DFT results

Formula & Symmetry & Theory & Result \\
\hline
hexagonal La2AuAl3 & P6_3/mmc & DFT (r2SCAN) & resistivity times mean free path along worst axis 29.8 ×10⁻¹⁶ Ω m² \\
orthorhombic CaSc2Pd4Ge4 & Immm & DFT (r2SCAN) & resistivity times mean free path along worst axis 42.0 ×10⁻¹⁶ Ω m² \\
Mg3Pt5 & Pbam & DFT (r2SCAN) & resistivity times mean free path along worst axis 16.7 ×10⁻¹⁶ Ω m² \\
triclinic Zr6PdN & P-1 & DFT (r2SCAN) & resistivity times mean free path along worst axis 25.0 ×10⁻¹⁶ Ω m² \\
hexagonal Ti3Ir2Ge3 & P-62m & DFT (r2SCAN) & resistivity times mean free path along worst axis 27.1 ×10⁻¹⁶ Ω m²; spin polarisation of current -5 % \\
monoclinic YCu2Ga3 & C2/m & DFT (r2SCAN) & resistivity times mean free path along worst axis 28.8 ×10⁻¹⁶ Ω m² \\
Y3Pt3Al8 & C2/m & DFT (r2SCAN) & resistivity times mean free path along worst axis 39.3 ×10⁻¹⁶ Ω m² \\
tetragonal Sr2MgAg3In4 & P-4m2 & DFT (r2SCAN) & resistivity times mean free path along worst axis 20.0 ×10⁻¹⁶ Ω m² \\
monoclinic Ti3WB4 & Pm & DFT (r2SCAN) & resistivity times mean free path along worst axis 25.2 ×10⁻¹⁶ Ω m² \\
VMo4Si3 & I4/mcm & DFT (r2SCAN) & resistivity times mean free path along worst axis 18.6 ×10⁻¹⁶ Ω m² \\
hexagonal TiSnSe2 & P6_3/mmc & DFT (r2SCAN) & resistivity times mean free path along worst axis 67.5 ×10⁻¹⁶ Ω m²; spin polarisation of current -7 % \\
rhombohedral Ca2Cu3Si & R-3m & DFT (r2SCAN) & resistivity times mean free path along worst axis 16.3 ×10⁻¹⁶ Ω m² \\
tetragonal Fe5B3 & I4/mcm & DFT (r2SCAN) & resistivity times mean free path along worst axis 12.5 ×10⁻¹⁶ Ω m²; spin polarisation of current 24 % \\
orthorhombic Sc2Co3Al9 & Cmcm & DFT (r2SCAN) & resistivity times mean free path along worst axis 33.5 ×10⁻¹⁶ Ω m² \\
monoclinic MgPtGa6 & C2/m & DFT (r2SCAN) & resistivity times mean free path along worst axis 15.1 ×10⁻¹⁶ Ω m² \\
monoclinic La5AuS4 & C2/m & r²SCAN+rVV10 & resistivity times mean free path along worst axis 37.2 ×10⁻¹⁶ Ω m² \\